Simulation summary

ωB97X-D3(BJ) gives the transition state of the gas-phase ligand exchange Pt(CH3)2(cod) + SiH2Cl2 → PtH(CH3)(cod) + SiHCl2CH3 (singlet path, step 1 of 2; cod: 1,5-cyclooctadiene) a magnitude of the imaginary frequency of 93 cm-1, a Pt-Si distance (additional bond between the two reactants) of 2.61 Å, a Pt-Si Mayer bond order (additional bond between the two reactants) of 0.36 and a total Hirshfeld charge on the first reactant's atoms of 0.13 e.
LAK on r2SCAN geometries gives a Ga atom (neighbours O at 1.87, 1.89, 1.99, 2.04 and 2.09 Å; nearest metal Ga at 2.80 Å; 2.22 Å from the defect) at an O vacancy holding two H (charge +1; as two H on metals; the missing O was bonded to 2 Ga and 1 Zn; nearest metals Ga at 1.8 Å, Ga at 2.2 Å, Zn at 2.3 Å, Ga at 2.9 Å and Ga at 3.2 Å) in amorphous Ga-Zn oxide (Ga:Zn = 5:1) (remark: a learned potential made the glass; the structure isn't a minimum in HSE06; this form is never the stable one in HSE06) a net s spin on the atom (in its PAW sphere) of -0.001 electrons, a net p spin on the atom (in its PAW sphere) of 0.000 electrons and a net d spin on the atom (in its PAW sphere) of 0.000 electrons.
r2SCAN ΔSCF on r2SCAN+rVV10 geometries predicts that a Si atom (in a molecule with no bond to the surface; bonded to 2 N and 2 C) of intact adsorbed SiMe2(NMe2)2 on amorphous Si3N4 surface with 4.3 NH2 and 4.3 NH groups per nm² (coverage 0.86 per nm²) (remark: not checked against measurements; one small patch, and a learned potential made the glass; the surface is metastable, as it has a lower form) has a core-level Si 2p3/2 binding-energy shift (relative to Si bonded to 2 N and 2 C in gaseous SiMe2(NMe2)2) of -0.57 eV, an initial-state part of the Si 2p3/2 shift (relative to Si bonded to 2 N and 2 C in gaseous SiMe2(NMe2)2) of 0.26 eV and a final-state (screening) part of the Si 2p3/2 shift (relative to Si bonded to 2 N and 2 C in gaseous SiMe2(NMe2)2) of -0.83 eV.
ωB97M-V/C-PCM//B3LYP-D4 gives Si-C bond rupture in the SiF3-CH2NH2 model cluster by HF(aq), representing a pristine or plasma-processed low-k film (3 further explicit waters, etchant at 1 mol/L, associative path) (remark: this method missed its lab check) a Gibbs energy of the product complex relative to the separated reactants (25 °C) of -175.2 kJ/mol.